## In₈Rh₄Co₂SrBa (P2/m)
r2SCAN meta-GGA results
mean distance from the Co site to its 14 nearest neighbours: 2.905 Å

## 6R-tantalum disulfide (R3m), -2.4% uniaxial strain along [1-100]
DFT-LDA results
density of states within about 0.2 eV of the Fermi level: 0.561 states/eV per atom

## MgGeAl2In2S8 (Cm)
DFT (PBEsol) results
volume: 21 Å³ per atom

## TiGdO₃ (P6₃/mmc)
DFT (PBEsol) results
formation energy: -3.3 eV per atom

## V₅Ge (P6̄2m)
MACE-MPA-0 (machine-learned potential) results
formation energy: 0.0 eV per atom

## MoNbS₄ (P3̄m1)
DFT-LDA results
density of states within about 0.4 eV of the Fermi level: 0.366 states/eV per atom

## ZnMnIn₂F₆ (Fm3̄m)
N12 results
remark: doubtful: it includes the strain energy of another functional's geometry
formation energy: -2.1 eV per atom

## Mg2ZrPbO6 (R3), +1% biaxial strain in the (0001) plane
HSE06 hybrid DFT results
mean electron effective mass: 0.56 electron masses

## SnTa₂ (I4/mmm)
PET-OMat-S (machine-learned potential) results
volume: 19 Å³ per atom

## Ti3Ga3Al2 (Pmmm)
mBEEF results
formation energy: -0.5 eV per atom

## Rb3TaTe4 (I-43m)
r2SCAN meta-GGA results
volume: 44 Å³ per atom

## AlAu₂Cu₅ (I4/mmm)
DFT (PBEsol) results
formation energy: -0.1 eV per atom